{"formula": "CdC₇H₂O₆·3H₂O", "sg": "P1, triclinic", "xc": "r2SCAN", "wavenumber of the most intense infrared band [1/cm]": 3455, "maximum IR mode intensity [km/mol]": 2462, "total infrared intensity [km/mol]": 15655, "wavenumber of the highest-lying longitudinal polar phonon [1/cm]": 3717}
{"formula": "Ba₂Ca₂Bi₂Se", "sg": "I4/mmm, tetragonal", "xc": "r2SCAN+rVV10 and r2SCAN", "wavenumber of the most intense infrared band [1/cm]": 71, "maximum IR mode intensity [km/mol]": 436, "total infrared intensity [km/mol]": 1812, "wavenumber of the highest-lying longitudinal polar phonon [1/cm]": 342}
{"formula": "Gd₃(BO₃)S₃", "sg": "P1̄, triclinic", "xc": "r2SCAN and PBEsol", "wavenumber of the most intense infrared band [1/cm]": 1300, "maximum IR mode intensity [km/mol]": 1895, "total infrared intensity [km/mol]": 7681, "wavenumber of the highest-lying longitudinal polar phonon [1/cm]": 1334}
{"formula": "ZrNb(PO₄)₃", "sg": "R3c, rhombohedral", "xc": "r2SCAN", "wavenumber of the most intense infrared band [1/cm]": 906, "maximum IR mode intensity [km/mol]": 6341, "total infrared intensity [km/mol]": 26527, "wavenumber of the highest-lying longitudinal polar phonon [1/cm]": 1266}
{"formula": "NaCrSi₂O₆ pyroxene", "xc": "r2SCAN+U and HSE06", "wavenumber of the most intense infrared band [1/cm]": 880, "maximum IR mode intensity [km/mol]": 1501, "total infrared intensity [km/mol]": 7956, "wavenumber of the highest-lying longitudinal polar phonon [1/cm]": 1175}
{"formula": "KNaSmNbO₅", "sg": "P4/nmm, tetragonal", "xc": "r2SCAN", "wavenumber of the most intense infrared band [1/cm]": 359, "maximum IR mode intensity [km/mol]": 1671, "total infrared intensity [km/mol]": 5922, "wavenumber of the highest-lying longitudinal polar phonon [1/cm]": 845}
{"formula": "beta-HfMo2O8", "sg": "C2/c", "xc": "r2SCAN", "wavenumber of the most intense infrared band [1/cm]": 561, "maximum IR mode intensity [km/mol]": 2914, "total infrared intensity [km/mol]": 11402, "wavenumber of the highest-lying longitudinal polar phonon [1/cm]": 1023}
{"formula": "ZnMnGa4Se8", "sg": "C2", "xc": "r2SCAN+rVV10 and PBEsol+U", "wavenumber of the most intense infrared band [1/cm]": 237, "maximum IR mode intensity [km/mol]": 462, "total infrared intensity [km/mol]": 2645, "wavenumber of the highest-lying longitudinal polar phonon [1/cm]": 272}
{"formula": "Fe₁₀O₁₁", "sg": "P1̄, triclinic", "xc": "r2SCAN+U and HSE06", "wavenumber of the most intense infrared band [1/cm]": 305, "maximum IR mode intensity [km/mol]": 2688, "total infrared intensity [km/mol]": 15515, "wavenumber of the highest-lying longitudinal polar phonon [1/cm]": 604}
{"formula": "Li₂C₅O₅·2H₂O", "sg": "C2/c, monoclinic", "xc": "r2SCAN+rVV10 and r2SCAN", "wavenumber of the most intense infrared band [1/cm]": 3250, "maximum IR mode intensity [km/mol]": 5623, "total infrared intensity [km/mol]": 19790, "wavenumber of the highest-lying longitudinal polar phonon [1/cm]": 3568}
{"formula": "MgNiF₆", "sg": "R3̄, rhombohedral", "xc": "r2SCAN+U", "wavenumber of the most intense infrared band [1/cm]": 643, "maximum IR mode intensity [km/mol]": 784, "total infrared intensity [km/mol]": 2157, "wavenumber of the highest-lying longitudinal polar phonon [1/cm]": 715}
{"formula": "NaHf₂(AsO₄)₃", "sg": "R3̄c, rhombohedral", "xc": "r2SCAN", "wavenumber of the most intense infrared band [1/cm]": 827, "maximum IR mode intensity [km/mol]": 6767, "total infrared intensity [km/mol]": 15575, "wavenumber of the highest-lying longitudinal polar phonon [1/cm]": 1041}
{"formula": "CaAl2SiO6", "sg": "C2", "xc": "r2SCAN", "wavenumber of the most intense infrared band [1/cm]": 951, "maximum IR mode intensity [km/mol]": 791, "total infrared intensity [km/mol]": 7393, "wavenumber of the highest-lying longitudinal polar phonon [1/cm]": 1074}
{"formula": "NASICON-type NaTi₂(AsO₄)₃", "xc": "r2SCAN", "wavenumber of the most intense infrared band [1/cm]": 792, "maximum IR mode intensity [km/mol]": 6013, "total infrared intensity [km/mol]": 24081, "wavenumber of the highest-lying longitudinal polar phonon [1/cm]": 1041}
{"formula": "Li₂MnP₂O₇", "sg": "P2₁/c, monoclinic", "xc": "r2SCAN+U and HSE06", "wavenumber of the most intense infrared band [1/cm]": 1091, "maximum IR mode intensity [km/mol]": 858, "total infrared intensity [km/mol]": 7686, "wavenumber of the highest-lying longitudinal polar phonon [1/cm]": 1225}
{"formula": "Co₂PdRhO₆", "sg": "R3, rhombohedral", "xc": "r2SCAN+U and HSE06", "wavenumber of the most intense infrared band [1/cm]": 610, "maximum IR mode intensity [km/mol]": 975, "total infrared intensity [km/mol]": 3762, "wavenumber of the highest-lying longitudinal polar phonon [1/cm]": 638}